{"formula": "filled skutterudite CeFe4P12", "case": "at 600 K", "xc": "DFT (r2SCAN)", "percentage of lattice thermal conductivity from wave-like tunnelling": 5}
{"formula": "BaPdO3", "sg": "P63cm", "case": "at 300 K", "xc": "DFT (r2SCAN)", "percentage of lattice thermal conductivity from wave-like tunnelling": 3}